compound & system & functional & remark & direction-averaged clamped-strain static permittivity & smallest principal static relative permittivity, strain-clamped & median principal value of the static relative permittivity tensor, constant strain & largest principal static relative permittivity ε^S \\
\hline
terbium-doped tetragonal ZrO2 (space group P42/nmc) with Tb on 18.8% of its cation sites and compensating vacancies on 4.69% of its O sites & stress-free, one quasi-random Zr26Tb6O61 cell & DFT (PBEsol) & the same calculation in r2SCAN+rVV10 missed its lab check; the tetragonal cell is distorted, and is tetragonal only on average; nearer to cubic than to tetragonal & 36.1 & 33.8 & 36.3 & 38.3 \\